| Crystal | Symmetry | Method | Remark | Formation energy per atom [eV/atom] | experiment |
|---|---|---|---|---|---|
| monoclinic C2MgN2S2 | No. 14 | rVV10 | - | -0.30 | - |
| orthorhombic SnBaO2 | No. 59 | PBEsol | - | -1.97 | - |
| monoclinic Na3Fr2I3Cl2 | No. 8 | r2SCAN | - | -1.82 | - |
| BeHgZn2S4 | I-42m | PET-OMat-S (machine-learned potential) | - | -0.69 | - |
| La2ZrTaGe2 | Immm | r2SCAN | - | -0.62 | - |
| cubic AlAgSr2 | No. 225 | PBEsol | - | -0.13 | - |
| rhombohedral HfSeH2 | No. 160 | r²SCAN+SOC | - | -0.87 | - |
| triclinic BiHgKBr3Cl3 | No. 1 | MACE-MPA-0 (machine-learned potential) | - | -1.15 | - |
| cubic IrSc2Mg | No. 225 | HSE06 | doubtful: it includes the strain energy of another functional's geometry | -0.66 | - |
| Mo2RuCu | Cmmm | HSE06 | - | 0.21 | - |
| cubic InNb6Ti | No. 200 | HSE06 | doubtful: it includes the strain energy of another functional's geometry | -0.05 | - |
| Ga3SbN3As | P3m1 | HSE06 | - | -0.25 | - |
| Sn2PbGe3Te6 | P1 | SevenNet-l3i5 (machine-learned potential) | - | -0.20 | - |
| tetragonal In2CuAuS4 | No. 82 | HSE06 | - | -0.49 | - |
| hexagonal IrLaGe | No. 187 | optPBE-vdW | - | -0.82 | - |
| Hf2SnPtSe8 | P2/m | r²SCAN+D3(BJ) | - | -0.91 | - |
| rhombohedral Ca2NaKBr6 | No. 146 | LDA | - | -2.25 | - |
| orthorhombic Pd5CoGeSi2 | No. 38 | AM05 | doubtful: it includes the strain energy of another functional's geometry | -0.62 | - |
| monoclinic BiAuSr2O6 | No. 12 | PBEsol | - | -1.65 | - |
| Mg2Si | P-62m | r2SCAN | - | -0.11 | Mg2Si (cubic, Fm-3m): formation enthalpy = -63.59 kJ/mol, or -0.2197 eV/atom |
| hexagonal dirubidium oxide (Rb2O) | No. 194 | PBEsol | - | -0.97 | Rb2O (antifluorite, Fm-3m): formation enthalpy = -330 kJ/mol (298 K) |
| orthorhombic MoTi3C3N | No. 38 | PBEsol | - | -0.98 | - |
| monoclinic Pd2Ba2Si3Ge3 | No. 5 | PBEsol | - | -0.61 | - |
| tetragonal Y2La3Mg | No. 123 | SevenNet-l3i5 (machine-learned potential) | - | -0.02 | - |
| monoclinic GaAl2InTeSe3 | No. 8 | r²SCAN+rVV10 | doubtful: it includes the strain energy of another functional's geometry | -0.65 | - |
| tetragonal InPt2Mg | No. 123 | HSE06 | - | -0.79 | - |
| tetragonal Rh2Pd | No. 139 | PBEsol | - | 0.06 | - |
| Hf2RuN3 | Immm | r²SCAN+SOC | doubtful: it includes the strain energy of another functional's geometry | -1.19 | - |
| trigonal Ta2TiCN2 | No. 156 | PBEsol | - | -1.02 | - |
| orthorhombic Zn3PdNi2Sc6 | No. 65 | SOGGA11 | - | -0.52 | - |
| tetragonal Au2ReTi3 | No. 123 | LDA | doubtful | -0.46 | - |
| tetragonal CdAuBaGe2 | No. 119 | r2SCAN | - | -0.48 | - |